Simulation summary

crystal	system	theory	minimum W-Ir internuclear distance [angstrom]	tungsten solute charge by Bader partitioning [e]	Δδ_n (normal expansion, relative to clean GB) [angstrom]
tungsten at a Σ5 (001) twist grain boundary in face-centered cubic iridium	on Ir sites, solute coverage 2.71 atoms/nm²	DFT (r2SCAN)	2.63	1.38	0.00